The reaction N-H* + MoO2Cl2 → N-MoO2Cl* + HCl at a full inhibitor layer of benzenethiol (bound by PhSH + NH2* → C6H5S* + NH3; 3.4 per nm²) on amorphous Si3N4 with surface densities of 4.3 NH2 and 4.3 NH per nm² (1.16 nm² cell, gas at 10 Pa) was studied in transition-state theory on r2SCAN+rVV10 (remark: not checked against measurements; its edge-sharing tetrahedra may be unusually reactive; one patch of a glass that a learned potential made; the slab has a lower form; with estimated vibrations), where its log10 of the net rate per site in s⁻¹, ignoring competing reactions (250 °C) equals -7.8, its log10 of the net rate per site in s⁻¹, ignoring competing reactions (400 °C) equals -6.2 and its log10 of the net rate per site in s⁻¹, ignoring competing reactions (550 °C) equals -5.1.
The reaction [C4H10O2Si]H* + RuO4 → [C4H10O2Si]ORuO2(OH)* at a full inhibitor layer of butyltrihydroxysilane (bound by Si(nBu)(OH)3 + H* → SiC4H11O2* + H2O; 2.8 per nm²), less one molecule per cell, on non-crystalline SiO2 with 4.1 surface OH groups per square nanometer (1.45 nm² cell, gas at 10 Pa) was studied in transition-state theory on r2SCAN+rVV10 (remark: not checked against measurements; an unconfirmed saddle; one patch of a glass that a learned potential made; the slab has a lower form; with estimated vibrations), where its log10 of the net rate per site in s⁻¹, ignoring competing reactions (150 °C) equals -4.8, its log10 of the net rate per site in s⁻¹, ignoring competing reactions (250 °C) equals -3.9 and its log10 of the net rate per site in s⁻¹, ignoring competing reactions (350 °C) equals -3.2.